First-principles data

Compound & Space group & System & Functional & Remark & Density of states within about 0.2 eV of the Fermi energy [states/eV per atom] \\
\hline
Sc3NiGa3Ge2 & P-62m & - & DFT (LDA) & - & 0.524 \\
MgCu5 & - & (110) film, about 10 Å thick ({311} on the underlying cubic axes), with Pd for the outermost Cu & SOGGA & doubtful & 0.360 \\
ordered InAs$_{0.5}$Sb$_{0.5}$ & C2/m & - & r²SCAN+SOC & - & 0.498 \\
NbSi$_{4}$Ti & C2/m & (100) slab, 20.4 Å film & DFT (PBEsol) & - & 0.515 \\